Crystal, Symmetry, System, Functional, Remark, Result
a-InGaZnO (In:Ga:Zn = 4:2:3), -, "O atom (bonded to 1 In and 2 Zn; 2.68 Å from the defect) at an O vacancy holding one H (charge -1; as H on metal; the missing O was bonded to 2 In and 2 Zn; nearest metals In at 1.7 Å, In at 2.1 Å, Zn at 2.3 Å, Zn at 2.3 Å and In at 3.2 Å)", DFT-r2SCAN, "not checked against measurements; a learned potential made the glass; metals trap two of the electrons, and in HSE06 such forms are almost never as stable as charge +1; without the cell's charged background, about 0.2 eV higher per unit of positive charge; with the core hole its sign may differ", initial-state chemical shift of the O 1s binding energy from its mean in the defect-free film -0.72 eV; initial-state O 1s core-level shift (CLS) from the same atom's binding energy in the pristine structure -0.38 eV
bare Al(111) surface, -, "ordered monolayer of the phosphonic acid C8H19O3P (R-PO(OH)2 → RPO3H* + ½ H2, R = octyl), 4.15 × 10¹⁴ molecules/cm², 2 per cell", BEEF-vdW on rev-vdW-DF2 geometries, not checked against measurements, φ (uncoated substrate) 4.27 eV
a-Ta2O5 functionalized with OH at 4.7 groups/nm², -, "O atom (in C6H15O3Ti; bonded to C and Ti; one of 2 alike) of the adsorbed product of the step O-Ti(OiPr)3* + H2O → O-Ti(OH)(OiPr)2* + iPrOH (earlier: Ti(OiPr)4 binds at O-H and loses OiPr as iPrOH), at a coverage of 0.79/nm²", PBEsol ΔSCF on r²SCAN+rVV10 geometries, "not checked against measurements; one small patch, and a learned potential made the glass; the surface is metastable, as it has a lower form; the product may have lower forms", core-electron binding-energy shift of O 1s relative to O bonded to C and Ti in Ti(OiPr)4 vapour -0.78 eV
Ca-doped tetragonal (P42/nmc) Hf0.75Zr0.25O2 with Ca on 3.12% of cation sites and compensating vacancies on 1.56% of O sites, -, "relaxed lattice parameters and positions (zero stress), one Hf23Zr8CaO63 SQS, no configurational averaging", r²SCAN+rVV10, this method missed its lab check, energy relative to the polar o-phase (Pca2_1) 45.1 meV per formula unit
beta-Ga2O3, -, "Ga–Ca complex (Ga_i–Ca_Ga), charge +1, spin 1/2, on the Ga site with 6 O at a mean 2.00 Å, about C1 symmetry, nucleus: Ga with 4 O at 1.82 to 2.12 Å and 1 Ga at 2.47 Å, part of the defect and with the most spin", DFT-HSE06, this charge is never the stable one; the isotropic part lacks core polarization, "⁶⁹Ga isotropic hyperfine coupling 2136 MHz; b(⁶⁹Ga) (axial hf term, A∥ = a + 2b) 73.5 MHz"
non-crystalline InGaZnO4, -, "reaction In-O + HF → In-F + H-O of one molecule with one In-O bond, reaction at one typical 2.13 Å bond, where the attacked In has 6 O ligands and the departing O binds 1 Ga and 2 In at 98° and 136° to that bond", PBE0-D3(BJ) on r²SCAN+rVV10 geometries, a learned potential made the glass, calculated Γ-point band gap of the cell before the molecule is introduced 3.24 eV
antipolar orthorhombic (Pbca) ZrO2 doped with 6.25 cat.% Sn, -, "Zr30Sn2O64 SQS supercell, one configuration, matched to the polar phase's (111) plane at +2% biaxial strain, own lowest-energy orientation", HSE06 on r²SCAN+rVV10 geometries, not checked against measurements, "HOMO energy relative to the polar Pca2_1 film, anion-aligned -0.04 eV; ΔEC relative to the polar Pca21 film (aligned at the anions) -0.33 eV"
fluorinated (-111) face of monoclinic-phase HfO2 carrying 18.3 fluorine atoms per square nanometer, -, "surface Hf atom (bonded to 4 F and 4 O; 2.2 Å below the adsorbate-free surface's top heavy atom) beside intact adsorbed BuSH, at a coverage of 0.76/nm²", r²SCAN+rVV10, "the surface is metastable, as it has a lower form; a bond of the surface opens", shortest Hf-F bond distance 1.90 angstrom; length of the longest hafnium–fluorine bond 2.23 angstrom; shortest Hf-O bond distance 2.10 angstrom; length of the longest hafnium–oxygen bond 2.39 angstrom
a-InGaZnO (In:Ga:Zn = 1:1:4), -, "O atom (bonded to 1 In and 3 Zn; 3.93 Å from the defect) at interstitial H (charge -1; as a hydroxyl; nearest metals Zn at 2.4 Å, Ga at 2.6 Å, Zn at 2.6 Å, Ga at 2.7 Å and Zn at 2.8 Å)", DFT-r2SCAN, "such values missed their lab check; a learned potential made the glass; the structure isn't a minimum in HSE06; it may ionize in a larger cell; metals trap two of the electrons, and in HSE06 such forms are almost never as stable as charge +1; includes a lasting rearrangement of the glass", electric quadrupole coupling constant C_Q of the O-17 nucleus -2.04 MHz; ηQ 0.78
organosilicate glass (SiCOH) with CH3/Si = 1/3 (Si30C10O55H30 model), -, "reaction Si-CH3 + HBr → Si-Br + CH4 of one molecule with one Si-CH3 bond, after reaction at one Si–C bond (1.83 Å) chosen for its low-lying transition state, where the attacked Si had 3 O and 1 C neighbors and the leaving C had 3 H and 1 Si, at 110°, 110° and 112° to the bond", r²SCAN+rVV10, the glass is a bond-switching model, net Bader charge of the silicon atom under attack 3.17 e; net atomic charge of the molecule's Br from Bader analysis -0.71 e
polar orthorhombic (Pca21) HfO2 with La on 9.38% of the cation sites and V on 9.38% of the cation sites, -, "zero stress, one Hf26La3V3O64 SQS supercell, best unconstrained minimum-energy path found for switching 32 f.u.", HSE06 on r²SCAN+rVV10 geometries, not checked against measurements; the polar phase is strongly distorted; the path passes a structure below both polar states, polarisation switching barrier 23.5 meV per formula unit
adsorbed CH3CH2O on Mo(110) with preadsorbed N(CH3)2 at 4.5 per nm², -, periodic surface cell of 1.12 square nanometres, rev-vdW-DF2, "this method missed its lab check on clean surfaces; the layer rearranges into a higher form than its reference, and a lower one may exist", "formation energy referenced to gas-phase CH4, H2O and H2 0.46 eV; E_ads − E_ads(clean surface), positive if weaker 0.61 eV"
ordered Hf0.5Zr0.5O2, Pc, "F–Al complex (F_O–Al_Hf), polar orthorhombic phase, Hf and Zr in alternate (001) planes, charge +1, spin 1/2, on the O site with 2 Hf and 1 Zr at a mean 2.11 Å, about C1 symmetry, nucleus: Zr with 7 O at 2.02 to 2.43 Å, 2.43 Å from the atom with the most spin", PBEsol on HSE06 geometries, "a lower, rearranged state exists", ⁹¹Zr quadrupole coupling constant CQ -46.0 MHz; net unpaired spin inside the atomic Voronoi polyhedron -0.008 electrons
second transition state in the aqueous cleavage of the Si-N bond of Si(OPO(OH)2)(OH)2-NHSiH3 (a cluster model of nitride in phosphoric acid) by H2PO4⁻, -, "3 further explicit waters, etchant at 1 mol/L, associative path; at this point: Si-N breaks", ωB97M-V/SMD//B3LYP-D4, -, Wiberg bond index of the Si–N bond to the leaving group 0.13; central Si atomic charge (IAO) 1.92 e; q_IAO(leaving N) -0.99 e
a-GaZnO (Ga:Zn = 2:1), -, "O atom (bonded to 2 Ga and 1 Zn; 3.59 Å from the defect) at interstitial H (charge -1; as a hydroxyl; nearest metals Ga at 2.4 Å, Ga at 2.6 Å, Ga at 2.8 Å, Ga at 2.9 Å and Ga at 3.1 Å)", DFT-r2SCAN, such values missed their lab check; a learned potential made the glass; metals trap two of the electrons, electric quadrupole coupling constant C_Q of the O-17 nucleus 5.75 MHz; ηQ 0.17
amorphous In-Ga-Zn oxide (In:Ga:Zn = 2:1:3), -, "O atom (bonded to 2 In and 2 Zn; 3.28 Å from the defect) at an O vacancy holding two H (charge +2; as one H on metal and a hydroxyl; the missing O was bonded to 3 In and 1 Zn; nearest metals In at 2.1 Å, In at 2.1 Å, Zn at 2.5 Å, In at 2.6 Å and Zn at 3.2 Å)", HSE06 on r²SCAN geometries, such values missed their lab check; a learned potential made the glass, electric quadrupole coupling constant C_Q of the O-17 nucleus -3.54 MHz